Computed values

Q: What does DFT-HSE06 give for oxygen vacancy (V_O) close to the interface between amorphous HfO2 and amorphous InGa3Zn2O8 (a-HfO2 side, 0.9 Å from interface 2, local coordination 2 Hf + 1 Zn) (remark: one site in one model; shallow levels aren't counted; a lower structure may be missing)?
A: The stable charge state across the a-InGa3Zn2O8 band gap is 2 e.

Q: What does HISS give for Al replacing Ga, plus added H, near the interface of an amorphous Al2O3 layer on amorphous InGa3Zn2O8 (0.3 Å deep in a-InGa3Zn2O8, measured from interface 1) (remark: one site in one model; shallow levels aren't counted)?
A: The stable charge state across the a-InGa3Zn2O8 band gap is 1 e.